| Compound | Space group | System | Theory | Remark | Result |
|---|---|---|---|---|---|
| free-standing 2H-MoS2 monolayer containing Mo_S next to V_S in the opposite S sublayer | - | - | HSE06 | not checked against measurements | association energy (energy cost of separating the pair) for neutral pair from neutral constituents -0.12 eV |
| complex of Co_W and a nearby H adatom in unsupported monolayer 2H-WS2 | - | - | r²SCAN+rVV10 | not checked against measurements | association energy (energy cost of separating the pair) for neutral pair from neutral constituents 2.20 eV |
| ZrSi | Cmcm | silicon-on-zirconium-site plus zirconium monovacancy pair | r²SCAN | not checked against measurements | association energy (energy cost of separating the pair) for Zr vacancy and Si on Zr's site 0.24 eV |
| complex of Nb_Mo and a nearby H adatom in unsupported monolayer 2H-MoTe2 | - | - | HSE06 | the same atoms are lower as another defect; not checked against measurements | association energy (energy cost of separating the pair) for neutral pair from neutral constituents 1.21 eV |
| ScSi | Cmcm | silicon-on-scandium-site plus scandium monovacancy pair | r²SCAN | not checked against measurements; its lowest form is 2 × Sc vacancy plus Si interstitial | association energy (energy cost of separating the pair) for 2 × Sc vacancy and Si interstitial 2.76 eV |
| vanadium–vacancy pair, with V substituting for W and the vacancy on the Se sublattice, in free-standing single-layer 2H-WSe2 | - | - | HSE06 | not checked against measurements | association energy (energy cost of separating the pair) for neutral pair from neutral constituents 0.10 eV |
| Ge on Sn's site beside a vacancy of S in free-standing monolayer 1T-SnS2 | - | - | rev-vdW-DF2 | not checked against measurements | association energy (energy cost of separating the pair) for neutral pair from neutral constituents 0.34 eV |
| OsSi | Pm-3m | osmium-on-silicon-site plus silicon monovacancy pair | r²SCAN | not checked against measurements; uses lower magnetic states in which it wasn't relaxed | association energy (energy cost of separating the pair) for Si vacancy and Os on Si's site 0.42 eV |
| RhSi | P213 | rhodium-on-silicon-site plus silicon monovacancy pair | RPBE | not checked against measurements | association energy (energy cost of separating the pair) for Si vacancy and Rh on Si's site 0.18 eV |
| PdAl | P213 | palladium-on-aluminum-site plus aluminum monovacancy pair | r²SCAN | not checked against measurements | association energy (energy cost of separating the pair) for Al vacancy and Pd on Al's site 0.29 eV |
| Al3Sc | Pm-3m | scandium-on-aluminum-site plus aluminum monovacancy pair | r²SCAN | not checked against measurements | association energy (energy cost of separating the pair) for Al vacancy and Sc on Al's site 0.05 eV |
| CaSi2 | R-3m | calcium-on-silicon-site plus silicon monovacancy pair | PBEsol | not checked against measurements | association energy (energy cost of separating the pair) for Si vacancy and Ca on Si's site 2.09 eV |